Computed values

* WNiF6 (R-3): PBE (remark: doubtful) lowest zone-centre optic mode frequency (negative when imaginary) 122.4 1/cm
* barium chloride (Pnma), cell parameters taken from BaBr2: PBEsol lowest zone-centre optic mode frequency (negative when imaginary) 21.50 1/cm, average electronic part of the relative permittivity 3.038, orientationally averaged refractive index in the long-wavelength limit 1.743 [measured: unstrained BaCl2 (α, Pnma): refractive index 1.73 (at 589 nm)]